Simulation summary

According to r²SCAN, NbSnS2 (space group P63/mmc) has a density of states within about 0.4 eV of the Fermi level of 0.331 states/eV per atom.

At the r²SCAN level, substitutional Sn in hexagonal close-packed Tl (-1% (0001) epitaxial strain, dopant fraction 1/36) shows a density of states within about 0.4 eV of the Fermi level of 0.420 states/eV per atom.

According to WC, a Zn-for-Pd substitution in monoclinic Ag4PdCuSn2 (space group No. 6) (sublattice concentration 1/4) has a density of states within about 0.4 eV of the Fermi level of 0.285 states/eV per atom.

According to vdW-DF-C09, HfTa2C3 (space group Immm) has a density of states within about 0.4 eV of the Fermi level of 0.263 states/eV per atom.

According to r²SCAN, monoclinic SnGe4 (space group No. 12) has a density of states within about 0.4 eV of the Fermi level of 0.035 states/eV per atom.

According to PBEsol, a neutral N interstitial in HfTi3N4 (space group R-3m) (32-atom cell) has a density of states within about 0.4 eV of the Fermi level of 0.357 states/eV per atom.

According to r2SCAN+SOC, a Zr-for-W substitution (next to 1 Ge and 9 Si) in orthorhombic W3GeSi5 (space group No. 42) (sublattice concentration 1/9) has a density of states within about 0.4 eV of the Fermi level of 0.194 states/eV per atom.

At the PBE level, tetragonal LiCaZr2Pt12 (space group No. 139) shows a density of states within about 0.4 eV of the Fermi level of 0.690 states/eV per atom and an energy of mixing from CaZrPt6 and LiZrPt6 in the P4/mmm structure of 16.32 meV/atom.

At the PBEsol level, a neutral Mg vacancy in Mg2HgZnO4 (space group P4/mmm) (32-atom cell) shows a density of states within about 0.4 eV of the Fermi level of 0.128 states/eV per atom.

At the PBEsol level, Bi substituting for Ti in Ti2CrN3 (space group Immm) (25% Bi) shows a density of states within about 0.4 eV of the Fermi level of 0.409 states/eV per atom, a spin polarisation near the Fermi level of -9.46 %, a net spin moment of the cell of 4.339 μB and a largest spin moment on one atom of 2.157 μB.

At the PBEsol level, cubic Si4GeC3 (space group No. 215) (remark: doubtful) shows a density of states within about 0.4 eV of the Fermi level of 0.101 states/eV per atom.

According to PBE, a neutral As vacancy (site 4 of 8) in As4P (space group Cm) (30-atom cell) has a density of states within about 0.4 eV of the Fermi level of 0.261 states/eV per atom.

According to PBEsol, an As-for-N substitution (site 1 of 2) in trigonal TaNbN (space group No. 157) (sublattice concentration 1/9) has a density of states within about 0.4 eV of the Fermi level of 0.433 states/eV per atom.

According to PBE, cubic Mo (space group No. 229) has a density of states within about 0.4 eV of the Fermi level of 0.593 states/eV per atom.

According to LDA, AgTaS3 (space group Cmcm) has a density of states within about 0.4 eV of the Fermi level of 0.070 states/eV per atom.

According to LDA, delta-Al3Ni2 (space group P-3m1) has a density of states within about 0.4 eV of the Fermi level of 0.271 states/eV per atom.